First-principles data

O at an interstitial site in amorphous In-Ga-Zn oxide (In:Ga:Zn = 3:1:1 at. ratio), at a site where it rests at charge 0 as a peroxide ion, with O bonded to Zn at 2.00 Å, In at 2.19 Å, In at 2.21 Å, and O bonded to In at 2.33 Å, In at 2.42 Å, Zn at 2.50 Å, In at 2.55 Å
functional: HISS
remark: a learned potential made the glass; not checked against measurements, and a related check on crystals missed; one site in one model
transition level below conduction band (0/-2): 1.30 eV
transition level above valence band (0/-2): 1.71 eV

oxygen vacancy in 5:1:3 amorphous In-Ga-Zn oxide (In:Ga:Zn cation ratio), 168-atom cell, configuration 3
functional: HISS
remark: a learned potential made the glass; not checked against measurements
transition level below conduction band (+2/0, between each charge's most stable site): -0.30 eV

N_O in amorphous In-Ga-Zn-O (In:Ga:Zn = 10:1:1), on a fourfold-coordinated O site with In neighbors at 2.15, 2.15, 2.21 and 2.21 Å in the defect-free host
functional: HSE06
remark: a learned potential made the glass; not checked against measurements, and a related check on crystals missed; the RPA puts such levels lower in energy; one site in one model
transition level below conduction band (+1/-1): 0.99 eV

O interstitial in amorphous In-Ga-O (In:Ga = 1:2), site optimized at q = 0 to a peroxide unit, with Ga neighbors 1.90 and 2.05 Å from one O and 1.97 and 2.01 Å from the other
functional: HSE06 (relaxed in HSE06)
remark: a learned potential made the glass; not checked against measurements, and a related check on crystals missed; the RPA puts such levels lower in energy; one site in one model; includes a lasting rearrangement of the glass
transition level below conduction band (0/-2): 1.39 eV

self-trapped holes (a peroxide at charge +2) in amorphous In-Ga-Zn oxide (In:Ga:Zn = 2:3:1), on atoms within a few Å of an O site at the top of the valence band, originally bonded to Ga at 1.89 Å, Zn at 2.12 Å, In at 2.24 Å, In at 2.33 Å
functional: HSE06 (relaxed in HSE06)
remark: a learned potential made the glass; not checked against measurements, and a related check on crystals missed; one site in one model
transition level below conduction band (+2/0): 2.09 eV
transition level below conduction band (+2/+1): 1.90 eV
transition level below conduction band (+1/0): 2.29 eV
transition level above valence band (+2/0): 0.75 eV
transition level above valence band (+2/+1): 0.95 eV
transition level above valence band (+1/0): 0.56 eV

O vacancy in amorphous In–Ga–O with a cation ratio In:Ga of 1:5, 180-atom cell, configuration 5
functional: DD-PBE0
remark: a learned potential made the glass; not checked against measurements; corrected for the glass's own relaxation
transition level below conduction band (+2/0, between each charge's most stable site): 0.67 eV

N on O's site in amorphous In-Ga-Zn oxide (In:Ga:Zn = 1:4:1), at an O site originally bonded to Ga at 1.85 Å, Ga at 1.90 Å, Ga at 2.13 Å, Zn at 2.20 Å
functional: HSE06 (relaxed in HSE06)
remark: a learned potential made the glass; not checked against measurements, and a related check on crystals missed; one site in one model
transition level below conduction band (0/-1): 1.15 eV
transition level above valence band (0/-1): 1.75 eV

H at an interstitial site in amorphous In-Ga-Zn oxide (In:Ga:Zn = 4:1:1 at. ratio), 174-atom cell, configuration 3
functional: HISS
remark: a learned potential made the glass; not checked against measurements
transition level below conduction band (+1/-1, between each charge's most stable site, counting only the hydride at -1): -0.64 eV
transition level below conduction band (+1/-1, between each charge's most stable site): -0.37 eV

substitutional point defect Ge_B in an unsupported h-BN monolayer
functional: dielectric-dependent range-separated hybrid r2SCAN
remark: the conduction band edge is a weakly bound state; such values missed their lab check
transition level below conduction band (+1/0): 5.70 eV
transition level below conduction band (0/-1): 3.11 eV

H at an interstitial site in amorphous In-Ga-Zn oxide (In:Ga:Zn = 1:3:2 at. ratio), site-averaged value
functional: HSE06
remark: a learned potential made the glass; not checked against measurements; the RPA puts such levels lower in energy
transition level below conduction band (+1/-1, counting only the hydride at -1): -0.59 eV

N_O in amorphous In-Ga-Zn-O (In:Ga:Zn = 1:1:2), at the oxygen site bound to zinc at 1.92 and 1.95 Å and to indium at 2.11 Å before defect formation
functional: HISS
remark: a learned potential made the glass; not checked against measurements, and a related check on crystals missed; a single hole may be bound too weakly; one site in one model
transition level below conduction band (0/-1): 0.93 eV
transition level above valence band (0/-1): 2.44 eV

F_O in low-density a-InGaZnO4 (5.53 g/cm³), site-averaged value
functional: HSE06
remark: a learned potential made the glass; not checked against measurements; some of its traps are shallow in r2SCAN, and may ionise in a larger cell
transition level below conduction band (+1/-1): -0.50 eV

H interstitial in amorphous In-Zn-O (In:Zn = 2:1), sample average
functional: HSE06 (relaxed in HSE06)
remark: a learned potential made the glass; not checked against measurements; the RPA puts such levels lower in energy; some of its traps are shallow in r2SCAN, and may ionise in a larger cell
transition level below conduction band (+1/-1, between each charge's most stable site): -0.82 eV

self-trapped holes (a peroxide at charge +2) in amorphous In-Zn oxide (In:Zn = 5:1), on atoms within a few Å of an O site at the top of the valence band, originally bonded to Zn at 1.90 Å, In at 2.09 Å, In at 2.22 Å
functional: r²SCAN
remark: a learned potential made the glass; not checked against measurements, and a related check on crystals missed; one site in one model
transition level below conduction band (+2/0): 0.72 eV
transition level above valence band (+2/0): 0.30 eV

interstitial O2 molecule in amorphous In-Ga-Zn oxide (In:Ga:Zn = 2:1:3), at a site beside a void where it rests at charge 0 as a triplet O2 molecule, with O bonded to Zn at 2.39 Å, and O bonded to Zn at 2.20 Å, Zn at 2.35 Å
functional: HSE06 (relaxed in HSE06)
remark: a learned potential made the glass; not checked against measurements, and a related check on crystals missed; one site in one model
transition level below conduction band (0/-2): 0.71 eV

F-for-O substitution in amorphous Ga-Zn oxide with 2 Ga to every 1 Zn, O site, originally CN = 3 with r(O–Ga) = 1.86, 1.92, 2.02 Å
functional: r²SCAN
remark: a learned potential made the glass; not checked against measurements; one site in one model
transition level below conduction band (+1/-1): -0.30 eV